DFT results

2H-molybdenum disulphide, P_Mo defect | r²SCAN+rVV10 with HSE06 band edges (remark: such peaks were too low in GaN; this method missed its lab check on levels) | emission peak if radiative (electron capture at charge 0) 1.01 eV
zirconium dioxide (Pca21), Zn_i defect | r²SCAN with HSE06 band edges (remark: a lower state may be missing; such peaks were too low in GaN) | emission peak if radiative (hole capture at charge 0) 2.74 eV
zinc-blende aluminum arsenide (F-43m), Fe_i defect | r²SCAN with HSE06 band edges (remark: a lower state may be missing; such peaks were too low in GaN) | emission peak if radiative (hole capture at charge 0) 1.11 eV
2H-tungsten diselenide, Au_W defect | r²SCAN+rVV10 with HSE06 band edges (remark: such peaks were too low in GaN) | emission peak if radiative (hole capture at charge -1) 0.82 eV
tetragonal magnesium fluoride, Zr_Mg defect | r²SCAN with HSE06 band edges (remark: an unsure finite-size correction; such peaks were too low in GaN) | emission peak if radiative (hole capture at charge +1) 3.49 eV
rutile titanium dioxide, Ag_i defect | r²SCAN with HSE06 band edges (remark: a lower state may be missing; a charge may not be stable; the guest may have taken a host atom's site; such peaks were too low in GaN) | emission peak if radiative (electron capture at charge +2) 1.21 eV
alpha-Si3N4 (P31c), Sb on Si's site, on the 6c site with 4 N neighbours at a mean 1.74 Å | r²SCAN with HSE06 band edges (remark: such peaks were too low in GaN; this method missed its lab check on levels) | emission peak if radiative (electron capture at charge 0) 1.39 eV
alpha-quartz silica (P3221), B_i defect | r²SCAN with HSE06 band edges (remark: a lower state may be missing; such peaks were too low in GaN) | emission peak if radiative (hole capture at charge -1) 3.26 eV
2H-MoSe2 (P63/mmc), B on Mo's site | r²SCAN+rVV10 with HSE06 band edges (remark: a lower state may be missing; such peaks were too low in GaN; this method missed its lab check on levels) | emission peak if radiative (electron capture at charge 0) 0.74 eV
ordered Hf0.5Zr0.5O2 (P21), Sb_Zr defect, ordered alloy | r²SCAN with HSE06 band edges (remark: such peaks were too low in GaN; this method missed its lab check on levels) | emission peak if radiative (hole capture at charge -1) 1.93 eV
arsenic selenide (C2/m), Sn_Se defect, at the 4i position with 3 As nearest neighbours at 2.64 Å on average | r²SCAN+rVV10 with HSE06 band edges (remark: such peaks were too low in GaN; this method missed its lab check on levels) | emission peak if radiative (hole capture at charge -2) 0.39 eV
zinc-blende boron phosphide (F-43m), Ti_B defect | r²SCAN with HSE06 band edges + a polaron self-interaction correction (remark: such peaks were too low in GaN; this method missed its lab check on levels) | emission peak if radiative (hole capture at charge 0) 1.06 eV
cubic aluminum antimonide, Mo_i defect | r²SCAN+rVV10 with HSE06 band edges (remark: a lower state may be missing; such peaks were too low in GaN) | emission peak if radiative (electron capture at charge +1) 1.05 eV
zinc-blende InP (F-43m), As on In's site | r²SCAN+rVV10 with HSE06 band edges (remark: such peaks were too low in GaN) | emission peak if radiative (hole capture at charge 0) 0.65 eV
Al3YN4 (Cm), Cr_Y defect, ordered alloy | r²SCAN with HSE06 band edges (remark: such peaks were too low in GaN; this method missed its lab check on levels) | emission peak if radiative (hole capture at charge 0) 1.85 eV
3C-SiC (F-43m), Au on C's site | r²SCAN with HSE06 band edges (remark: an unsure finite-size correction; such peaks were too low in GaN) | emission peak if radiative (hole capture at charge +2) 1.04 eV
tausonite (STO), Cr_i defect | r²SCAN with HSE06 band edges (remark: a lower state may be missing; a charge may not be stable; such peaks were too low in GaN) | emission peak if radiative (hole capture at charge +3) 1.11 eV
sphalerite zinc telluride, Si_i defect | r²SCAN+rVV10 with HSE06 band edges (remark: a lower state may be missing; such peaks were too low in GaN) | emission peak if radiative (hole capture at charge +1) 0.86 eV
rutile tin dioxide (P42/mnm), Rh_Sn defect | r²SCAN with HSE06 band edges (remark: such peaks were too low in GaN) | emission peak if radiative (electron capture at charge +1) 0.88 eV
2H-tungsten disulfide, Ru_i defect | r²SCAN+rVV10 with HSE06 band edges (remark: a lower state may be missing; such peaks were too low in GaN) | emission peak if radiative (hole capture at charge -1) 0.73 eV
ferroelectric lithium tantalate (R3c), Mg_i defect | r²SCAN with HSE06 band edges (remark: a lower state may be missing; the guest may have taken a host atom's site; such peaks were too low in GaN) | emission peak if radiative (hole capture at charge +1) 4.11 eV
baddeleyite-type hafnia, Ru_i defect | r²SCAN with HSE06 band edges (remark: a lower state may be missing; such peaks were too low in GaN) | emission peak if radiative (electron capture at charge +2) 0.98 eV
PZO (Pbam), Mg_Pb defect, 4-fold oxygen-coordinated 4g site, mean bond distance 2.50 Å | r²SCAN with HSE06 band edges (remark: may be too deep; such peaks were too low in GaN) | emission peak if radiative (hole capture at charge -2) 2.49 eV
HfSiO4 (I41/amd), interstitial C | r²SCAN with HSE06 band edges (remark: a lower state may be missing; such peaks were too low in GaN) | emission peak if radiative (hole capture at charge +1) 1.71 eV
rhombohedral BTO, Cr_i defect | r²SCAN with HSE06 band edges (remark: a lower state may be missing; such peaks were too low in GaN) | emission peak if radiative (electron capture at charge +3) 1.50 eV
A-type lanthana, Ag_i defect | r²SCAN with HSE06 band edges (remark: a lower state may be missing; such peaks were too low in GaN) | emission peak if radiative (hole capture at charge -1) 2.68 eV
rhombohedral yttrium oxyfluoride, Ta_Y defect | r²SCAN with HSE06 band edges (remark: such peaks were too low in GaN) | emission peak if radiative (hole capture at charge +1) 3.18 eV
bixbyite dysprosia, Cl_i defect | r²SCAN with HSE06 band edges (remark: a lower state may be missing; the guest may have taken a host atom's site; a charge may not be stable; such peaks were too low in GaN) | emission peak if radiative (electron capture at charge 0) 2.53 eV
YAG garnet, Ge_Y defect | r²SCAN with HSE06 band edges (remark: such peaks were too low in GaN; this method missed its lab check on levels) | emission peak if radiative (hole capture at charge -1) 1.87 eV
zinc-blende GeSi (F-43m), Er on Ge's site | r²SCAN with HSE06 band edges (remark: not converged with the cell's size; a charge may not be stable; such peaks were too low in GaN; this method missed its lab check on levels) | emission peak if radiative (electron capture at charge 0) 0.56 eV
2H-aluminum nitride, Co_i defect | r²SCAN with HSE06 band edges (remark: a lower state may be missing; such peaks were too low in GaN) | emission peak if radiative (hole capture at charge 0) 2.85 eV
rock-salt magnesium oxide, Ni_Mg defect | r²SCAN with HSE06 band edges (remark: such peaks were too low in GaN; this method missed its lab check on levels) | emission peak if radiative (electron capture at charge +1) 3.72 eV